Computed values

We ran HISS on an In dangling bond with two As and one O back bonds near the interface between HfO2 and In-terminated InAs(001) (0.3 Å into the InAs from interface 1, the upper cation-terminated (001) face of InAs against HfO2, total charge 0, reaction: In• + NH3 → In-NH2 + H) (remark: one path at one site in one model; the released atom ends up bonded, not free; not checked against measurements) and found that its energy of the transition state relative to the neutral dangling bond alone and NH3 in the gas is 2.03 eV and its energy of the final state relative to the neutral dangling bond alone and NH3 in the gas is 1.05 eV.